When the complex formed by a C substitutional on O and a Si substitutional on Hf in o-hafnium dioxide (space group Pca2_1, orthorhombic) (charge -1, spin 1/2, on the O site with 4 Hf at a mean 2.18 Å, about C1 symmetry, nucleus: Hf with 6 O at 2.04 to 2.25 Å and 1 C at 2.32 Å, 2.32 Å from the atom with the most spin) is calculated with DFT-HSE06 (remark: this charge is never the stable one; the electron may be partly the host's own; the isotropic part lacks core polarization), the ¹⁷⁷Hf HFC principal value Aii (lowest in magnitude) is 31.2 MHz, the ¹⁷⁷Hf A-tensor eigenvalue of intermediate magnitude is 33.9 MHz and the hafnium-177 hyperfine interaction tensor eigenvalue farthest from zero is 49.5 MHz.